Calculated properties

formula  system  functional  remark  result
the gas-phase silylation MoOF4 + SiH2Cl2 → MoO(SiHCl2)F3 + HF  -  ωB97M-V//ωB97X-D3(BJ) (ωB97X-V for some structures)  not checked against measurements  298 K activation enthalpy for the singlet channel measured from the separated-reactant asymptote 199.9 kJ mol⁻¹
ferroelectric Pca2_1 Hf0.5Zr0.5O2(001) film sandwiched between Mo(110) electrodes under short-circuit conditions  8 cation monolayers, chemically ordered alloy, epitaxially strained bcc Mo, ideal abrupt monodomain, nonpolar reference cubic fluorite, P up from the bottom to the top electrode, single interstitial H between cation planes 4 and 5 (from the bottom), one per 79 Å² of cell area, charge-neutral, planes counted from the interface P points away from (the bottom)  r2SCAN+rVV10  not checked against measurements  Fermi-level density of states of cation layer 1 0.10 per eV per cation; Fermi-level density of states of cation layer 2 0.0070 per eV per cation; Fermi-level density of states of cation layer 3 0.00042 per eV per cation; Fermi-level density of states of cation layer 4 3.7e-05 per eV per cation; Fermi-level density of states of cation layer 5 5.7e-05 per eV per cation; Fermi-level density of states of cation layer 6 0.00082 per eV per cation